{"compound": "trigonal Pt2RhRu3 (11-20) surface", "space_group": "P3m1", "system": "8.1 Å slab", "method": "r2SCAN+D3(BJ)", "density of states within about 0.2 eV of the Fermi energy [states/eV per atom]": 1.431}
{"compound": "Sc4BiAs2", "space_group": "P21/m", "method": "vdW-DF2", "density of states within about 0.4 eV of the Fermi energy [states/eV per atom]": 0.684}
{"compound": "Sc2Pt5Zn", "space_group": "Pbam", "system": "(100) surface, 5.6 Å film", "method": "HSEsol", "remark": "doubtful: it includes the strain energy of another functional's geometry", "E_surf [J/m^2]": 2.21}
{"compound": "monoclinic Be3Hg2Se3Te2", "space_group": "Cm", "method": "r²SCAN", "onset energy of strong light absorption (abs. coeff. 10/μm) [eV]": 2.269, "optical reflectivity at a wavelength of 589 nm [%]": 29.71, "index of refraction at 589 nm": 3.368, "extinction coefficient κ (λ = 589 nm)": 0.295, "index of refraction at 193 nm": 2.148, "extinction coefficient κ (λ = 193 nm)": 2.322}
{"compound": "cubic AgPdSr2", "space_group": "Fm-3m", "method": "PET-MAD-S 1.6 (machine-learned potential)", "remark": "without LO-TO splitting", "maximum zone-center phonon frequency (no LO-TO splitting) [cm-1]": 132}
{"compound": "orthorhombic TaAgRb2S4 (010) surface", "space_group": "Fddd", "system": "13.5 Å slab", "method": "GGA-PBEsol", "ionization energy [eV]": 4.83}
{"compound": "hexagonal Ag2Au3Sr", "space_group": "P6/mmm", "system": "Cu replacing Au, 1 in every 18 substituted", "method": "r2SCAN+D4+SOC", "density of states within about 0.4 eV of the Fermi energy [states/eV per atom]": 0.367}
{"compound": "Ga2Al4P3Sb3", "space_group": "P-4m2", "system": "neutral P-on-Al antisite (site 1 of 2), 24-atom cell, from the pure elements", "method": "r²SCAN", "formation energy E_f [eV]": 2.47}
{"compound": "C15 NbCr2", "space_group": "Fd-3m", "system": "Na substituting for Cr, 1 in 16", "method": "r²SCAN", "density of states within about 0.4 eV of the Fermi energy [states/eV per atom]": 0.828}
{"compound": "Ca4FeO5", "space_group": "I4/m", "system": "(001) surface, 9.4 Å film", "method": "r2SCAN+rVV10", "remark": "doubtful: the run may have ended in a false, metastable or unconverged electronic or spin state", "conduction band minimum below the vacuum level [eV]": 1.50}
{"compound": "monoclinic Mo5TiTa3", "space_group": "Cm", "method": "EAM (force field)", "bulk modulus B [GPa]": 216}
{"compound": "monoclinic Ti3B4", "space_group": "C2/m", "system": "S replacing B (9-fold site), 1 in every 20 substituted", "method": "PET-OMAD-S (machine-learned potential)", "energy of substitution [eV]": -0.11}